Computed values

Ru(0001), with a quarter layer of O in hcp hollows (2×2), recoil ejection of Ru from the surface, kick along the outward normal to the Ru atom, which has 9 Ru-Ru bonds to the surface and lies 1.23 Å below the highest atom, 1.01 nm² cell at 0 K, one trajectory after a recoil of 8.108 eV | r²SCAN molecular dynamics | Ru rise (t = 142.87 fs): 3.52 Å | Ru rise (t = 181.87 fs): 4.01 Å